Computed values

hydroxylated monoclinic ZrO2(-111), with 4.5 bridging OH per nm², C atom (bonded to 2 H, C and Al, and to Zr of the surface) of intact adsorbed AlEt3, coverage 0.75 per nm² / PBEsol ΔSCF on r2SCAN+rVV10 geometries (remark: not checked against measurements; a bond of the surface opens) / core-level C 1s binding-energy shift (relative to C bonded to 2 H, C and Al in gaseous AlEt3) -1.26 eV